First-principles data

| Compound | Method | Cs 5p orbital occupancy per atom | Mean energy of the filled cesium 5p states measured from the valence band edge [eV] | K 3p orbital occupancy per atom | Mean energy of the filled potassium 3p states measured from the valence band edge [eV] | Cr 3d orbital occupancy per atom | Mean energy of the filled chromium 3d states measured from the valence band edge [eV] |
|---|---|---|---|---|---|---|---|
| elpasolite Cs2KCrF6 | r2SCAN+U | 5.9 | -6.61 | 6.0 | -11.64 | 3.9 | -1.90 |